Simulation summary

## Ta7Mo (I4/mmm), (100) surface, 9.2 Å film
DFT-PBEsol results
remark: doubtful
DOS within ~0.2 eV of EF: 1.105 states/eV per atom